Computed values

hybrid DFT (HSE06) gives a nearest-neighbor C_O–Y_Al pair in α-Al₂O₃ (charge 0, spin 1, about C1 symmetry, nucleus: Al with 5 O at 1.84 to 2.02 Å and 1 C at 2.10 Å, 2.1 Å from the atom with the most spin) (remark: the isotropic part lacks core polarization) a smallest-magnitude principal value of the ²⁷Al hyperfine tensor of 25.0 MHz, a ²⁷Al principal hyperfine constant A_ii (middle in magnitude) of 25.3 MHz and an aluminum-27 A-tensor principal value with the largest magnitude of 42.1 MHz.
hybrid DFT (HSE06) gives the point defect Ni_Al in wurtzite AlN (charge 0, spin 3/2, about C3v symmetry, nucleus: Al with 4 N at 1.89 to 1.90 Å, 3.07 Å from the atom with the most spin, mean of 3 alike) (remark: the isotropic part lacks core polarization) a smallest-magnitude principal value of the ²⁷Al hyperfine tensor of 0.07 MHz, a ²⁷Al principal hyperfine constant A_ii (middle in magnitude) of -0.45 MHz and an aluminum-27 A-tensor principal value with the largest magnitude of 1.69 MHz.